Computed values

When monoclinic InGa2As3 in Cc, #9 (at 300 K) is calculated with r2SCAN+rVV10, the wavenumber below which vibrational modes carry 50% of the heat current is 41 cm^-1 and the wavenumber below which vibrational modes carry 90% of the heat current is 109 cm^-1. When Sb2SiTe4 in R-3m is calculated with r2SCAN+SOC (remark: The undoped crystal's own electrons and holes change the coefficient by 10 μV/K or more up to 10¹⁸ per cm³ at 300 K, up to 10¹⁹ at 600 K and up to 10²⁰ at 900 K, and the second set's often at heavier doping and lower temperature too. Those values hang on the gap, and on giving electrons and holes the same relaxation time. r2SCAN usually makes a gap too narrow. HSE06 gives these bands a gap of 0.13 eV), the intrinsic thermopower at 300 K with a scattering rate proportional to the density of states is 41 μV K⁻¹, the intrinsic thermopower at 600 K with a scattering rate proportional to the density of states is 21 μV K⁻¹ and the intrinsic thermopower at 900 K with a scattering rate proportional to the density of states is 11 μV K⁻¹.